According to r2SCAN meta-GGA, W substituting for Si at the coincidence interface of tetragonal WSi2(110) with Si-terminated 3C-SiC(111) (SiC strained -1.7% and -2.5% to fit a 4:9 surface-cell match at 0.2°, antisite density one per 0.71 nm²) (remark: not checked against measurements; an idealized interface, with no sites tried inside the SiC) has an antisite free-surface segregation energy, WSi2 fracture surface vs bulk WSi2 substitutional site (negative if favourable) of -3.49 eV.